Calculated properties

Compound	System	Method	Remark	Relative energy vs. surface F [eV]
Co/Si-terminated CoSi(100) with F in a subsurface interstitial position	the most weakly bound atom of an adsorbed layer of 5.1 F atoms/nm² (4 per cell), with the others left on the surface, most stable site 2.15 to 4.3 Å deep	r2SCAN+rVV10 on rescaled rev-vdW-DF2 geometries	the same calculation in rev-vdW-DF2 missed its lab check on pure metals; the slab may have a lower magnetic state; metastable, as a structure with a displaced host atom lies lower	5.85